DFT results

PBEsol run on Ta2Co2AlAs in I-42d finished: harmonic average of the effective mass of holes over crystal directions = 0.458 mₑ
optB86b-vdW run on C2H8ClN5O in P-1, -1.5% uniaxial strain along [001] finished: harmonic average of the effective mass of holes over crystal directions = 3.890 mₑ
r²SCAN+D4 run on trigonal Cd3Be5S4Se4 in P3m1, 4 GPa finished: harmonic average of the effective mass of holes over crystal directions = 0.436 mₑ
TASK run on monoclinic NaHSe in P21/m, [001]–[010] shear strain: +1.5% (remark: doubtful) finished: harmonic average of the effective mass of holes over crystal directions = 0.957 mₑ
optPBE-vdW run on Br3F in Cmc21, at 4 GPa finished: harmonic average of the effective mass of holes over crystal directions = 1.537 mₑ
r²SCAN+D3(BJ) run on rhombohedral LaHAt2 in R3m finished: harmonic average of the effective mass of holes over crystal directions = 1.390 mₑ, Voigt–Reuss–Hill shear modulus = 13.75 GPa, VRH-averaged elastic modulus E = 34.36 GPa, second-order elastic constant C11 = 66.59 GPa, second-order elastic constant C12 = 16.46 GPa
PBEsol run on hexagonal RbScS2 in P63/mmc finished: harmonic average of the effective mass of holes over crystal directions = 0.564 mₑ
r²SCAN run on Mg2ZnHgSSe3 in Pm, at 2 GPa finished: harmonic average of the effective mass of holes over crystal directions = 0.351 mₑ
r²SCAN+D3(BJ) run on tetragonal LaOBr in P4/nmm finished: harmonic average of the effective mass of holes over crystal directions = 0.768 mₑ
r²SCAN-L run on SeOI2 in P21/c, at 1 GPa finished: harmonic average of the effective mass of holes over crystal directions = 1.251 mₑ
PBEsol run on monoclinic Cd6S2SeTe3 in Cm finished: harmonic average of the effective mass of holes over crystal directions = 0.122 mₑ
r²SCAN run on orthorhombic ordered Cs2GeCl2I0.5Br1.5 in Amm2 finished: harmonic average of the effective mass of holes over crystal directions = 0.283 mₑ, median optical transition energy = 6.223 eV
PBEsol run on monoclinic ordered K2PtTe1.5Se0.5 in Cm, -0.8% isotropic strain within the (100) plane finished: harmonic average of the effective mass of holes over crystal directions = 1.421 mₑ, E_strained − E_unstrained = 0.796 meV per atom, average in-plane normal stress (+ tensile, − compressive) = -0.507 GPa
TASK run on AlNF in C2/m, on the lattice of InNF finished: harmonic average of the effective mass of holes over crystal directions = 0.605 mₑ
rMS-RPBEl run on tetragonal Li2InICl2 in I-42m finished: harmonic average of the effective mass of holes over crystal directions = 1.289 mₑ
SCAN run on trigonal Zr3Si5C8 in P3m1 finished: harmonic average of the effective mass of holes over crystal directions = 0.393 mₑ